Simulation summary

Within r²SCAN+rVV10, Ba3SnSi3Se (Cc) is found to have a volume per atom of 31.5 Å³ per atom. Within r2SCAN meta-GGA, Ti10Hg2PbB16 (P3m1) is found to have a volume per atom of 10.6 Å³ per atom. Within r2SCAN meta-GGA, La6As2PF6 (P-31m) is found to have a volume per atom of 21.4 Å³ per atom. Within r2SCAN meta-GGA, LiCo2O4 (P2/m) is found to have a volume per atom of 9.2 Å³ per atom.